{"compound": "diamond cubic Si", "space_group": "Fd-3m, #227", "system": "sulfur–oxygen complex (S_Si–O_i), minimum-energy configuration at every charge state", "method": "HSE06", "thermodynamic transition level ε(+2/+1) relative to the valence band maximum at a hydrostatic volumetric strain of -1.5% [eV]": 0.492, "thermodynamic transition level ε(+2/+1) relative to the valence band maximum at a hydrostatic volumetric strain of +1.5% [eV]": 0.453, "ε(+2/+1) − E_VBM at +2% (001) biaxial strain, lowest-energy orientation [eV]": 0.237, "ε(+2/+1) − E_VBM for the lowest-energy orientation under [110] uniaxial stress at -1% strain [eV]": 0.371, "ε(+2/+1) − E_VBM for the lowest-energy orientation under [110] uniaxial stress at +1% strain [eV]": 0.375}